Q: What does an index that was given by hand give for B19 IrW [Pmma] (gap: HSE06) (remark: with an index that was given by hand)?
A: The best focus (BF) difference between two pitches on the photomask is 13.6 nm, the thickness for OD 3 at 193 nm is 38 nm, the dense L/S contrast of the mask is 90.9 %, the refractive index n of the film at 193 nm is 1.00 and the film extinction coefficient at 193 nm is 2.90.

Task: estimate the Meep, on r²SCAN result for cubic Ir3ScB [Pm-3m] (gap: HSE06).
Answer: best focus (BF) difference between two pitches on the photomask 7.9 nm and dense L/S contrast of the mask 94.4 %

Task: estimate the Meep, on r²SCAN+rVV10 with the gap of HSE06 result for tetragonal AgCuLi4Sb2 [P-4m2] (gap: HSE06).
Answer: best focus (BF) difference between two pitches on the photomask 14.1 nm and dense L/S contrast of the mask 92.3 %

Task: estimate the an index that was given by hand result for orthorhombic TaTiB2 [Amm2] (gap: HSE06) (remark: with an index that was given by hand).
Answer: best focus (BF) difference between two pitches on the photomask 5.4 nm, thickness for OD 3 at 193 nm 48 nm, dense L/S contrast of the mask 97.4 %, refractive index n of the film at 193 nm 2.50 and film extinction coefficient at 193 nm 2.13

Task: estimate the Meep, on r²SCAN result for tetragonal Ir3LaBaGe5 [P4mm] (gap: HSE06).
Answer: best focus (BF) difference between two pitches on the photomask 6.7 nm and dense L/S contrast of the mask 95.4 %

Q: What does Meep, on r²SCAN give for Ta2ReRh [Fm-3m] (gap: HSE06)?
A: The best focus (BF) difference between two pitches on the photomask is 6.9 nm and the dense L/S contrast of the mask is 91.9 %.

Task: estimate the an index that was given by hand result for orthorhombic Os2BaSi2 [Fddd] (gap: HSE06) (remark: with an index that was given by hand).
Answer: best focus (BF) difference between two pitches on the photomask 6.7 nm, thickness for OD 3 at 193 nm 54 nm, dense L/S contrast of the mask 98.6 %, refractive index n of the film at 193 nm 2.60 and film extinction coefficient at 193 nm 1.91